DFT results

r2SCAN+rVV10 predicts that a CuInP2S6-type monolayer of CuBiP2Se6 in its polar form (the polar form is taken with its dipole pointing up, in an applied vertical field D/ε0, positive upward, atoms held fixed, steps are vacuum above minus below, without the applied field's own drop) (remark: not checked against measurements) has an electrostatic potential step at -2 V/nm of -831.4 mV, an electrostatic potential step at -1 V/nm of -270.8 mV, an electrostatic potential step at -0.4 V/nm of 65.5 mV, an electrostatic potential step at 0 V/nm of 289.7 mV, an electrostatic potential step at 0.4 V/nm of 513.9 mV and an electrostatic potential step at 1 V/nm of 850.2 mV.